Computed values

DFT (PBE) gives trigonal TiMoC (space group P3m1, No. 156) an electronic density of states near the Fermi level (within about 0.2 eV) of 0.631 states/eV per atom, an average Fermi velocity of 1.995 10⁵ m/s, a direction-averaged Drude plasma frequency of 2.150 eV, an in-plane Drude plasma frequency of 2.121 eV, a Drude plasma frequency for light polarized along c of 2.209 eV and a ⟨ρλ⟩ (orientational average) of 20.43 10⁻¹⁶ Ω m².
In the lab, InSe (R3m) shows a band gap of 1.25 eV (γ, single crystal, 298 K, PL peak energy, exfoliated multilayer flake about 20 nm thick, photoluminescence). PBE+D4 predicts that γ-InSe has a calculated band gap of 0.26 eV.
DFT (PBEsol) gives MoGa (space group P213) (on the lattice of MoSi) a calculated band gap of 0.00 eV.
DFT (PBEsol) gives orthorhombic Be$_2$ZnF$_6$ (space group C222, No. 21) ((001)-plane biaxial strain: +2.4%) an average volume per atom of 15.2 A^3/atom.
DFT (PBEsol) predicts that orthorhombic HfZr$_3$Ti$_2$N$_6$ (space group Amm2, No. 38) ((001)-plane biaxial strain: +3%) has an electronic density of states near the Fermi level (within about 0.4 eV) of 0.396 states/eV per atom, a strain-induced change in total energy of 36.17 meV per atom and a direction-averaged in-plane stress σ$_{ip}$ (positive for tension) of 16.23 GPa.
HSE06 hybrid DFT gives an atomically thin sheet of TiBr$_2$ (ε$_{xx}$ = +2.4%, other strain components zero, x ∥ shortest lattice vector) a calculated band gap of 0.66 eV.
HSEsol predicts that BiSbSe3 (space group C2/m) (remark: doubtful: the step to a band edge, which was taken from another method's bands, may not hold here) has a calculated direct band gap of 0.475 eV.
DFT-LDA gives tetragonal RuFe$_2$Ni (space group P4/mmm, No. 123) (20 GPa) an electronic density of states near the Fermi level (within about 0.2 eV) of 1.214 states/eV per atom, a near-E$_F$ spin polarization of 9.53 % and a largest single-site spin moment (m$_{max}$) of 1.868 μB.
PET-OMAD-S (machine-learned potential) gives tetragonal GaAl$_2$PAs$_2$ (space group I$\bar{4}$m2, No. 119) (+3% equibiaxial strain in (001), other strain components zero) a wavenumber of the lowest-lying optical phonon at the Brillouin zone centre (negative if imaginary) of 82.85 cm-1.
PBE+D3(BJ) predicts that rhombohedral I4MnPb (space group R-3m, no. 166) ((0001) in-plane biaxial strain of +1%, no out-of-plane cell relaxation) has a mean nearest-neighbor separation of 3.075 Å, a smallest first-neighbour distance of lead of 3.211 Å and a longest Pb bond length in the first coordination shell of 3.211 Å.
GW (G0W0 from PBEsol) gives matlockite-type SrFCl (space group P4/nmm) a calculated band gap of 8.63 eV.
DFT (PBE) gives RbAu (space group Pm-3m) (-4.5% biaxial strain in the (001) plane, other dimensions held) (remark: doubtful: so small a gap may close between the k-points) a calculated band gap of 0.03 eV.